DFT results

Crystal, Space group, Method, Result
triclinic HfO8Ta2W, P-1, DFT-PBEsol, average nearest-neighbor distance around Ta (CN = 6) 2.033 Å
monoclinic ordered Nb0.25Ta0.75Se2, C2/m, DFT-r2SCAN, average nearest-neighbor distance around Ta (CN = 6) 2.571 Å
monoclinic LuO4Ta, P2/c, DFT-PBE, average nearest-neighbor distance around Ta (CN = 6) 2.023 Å
monoclinic LaNbO8TaY, P2, DFT-PBEsol, average nearest-neighbor distance around Ta (CN = 6) 2.021 Å; average nearest-neighbor distance around Nb (CN = 6) 2.025 Å
orthorhombic Nb2Re2ScTa, Imm2, DFT-PBE, average nearest-neighbor distance around Ta (CN = 6) 3.098 Å
orthorhombic O8RuTaZr2, Imm2, DFT-PBEsol, average nearest-neighbor distance around Ta (CN = 6) 1.993 Å
B-O5Ta2, C2/c, DFT-PBEsol, average nearest-neighbor distance around Ta (CN = 6) 1.999 Å
monoclinic N6Nb4TaZr, Cm, DFT-r2SCAN, average nearest-neighbor distance around Ta (CN = 6) 2.245 Å; average nearest-neighbor distance around Zr (CN = 6) 2.262 Å